First-principles data

AuAl in P21/m, 0.2 at.% excess Au, cell with β = 92° by PBEsol + dilute-defect thermodynamics (remark: the same calculation in r2SCAN missed its lab check on diffusion in compounds; a lower path may exist) -> effective Arrhenius activation energy at 300 °C for vacancy-mechanism diffusion along [010] via V_Au, vacancy formation included 2.23 eV, apparent b-axis diffusion activation energy at 300 °C, Al antisite–vacancy complex mechanism, formation plus migration 3.92 eV, apparent b-axis diffusion activation energy at 300 °C, Au antisite–vacancy complex mechanism, formation plus migration 1.05 eV, Q$_{2V}$,eff (∥ b, 300 °C), E$_{f}$,2V + E$_{m}$,2V 1.97 eV, E$_{a}$^eff (Al_i, b axis, 300 °C), formation + migration 2.58 eV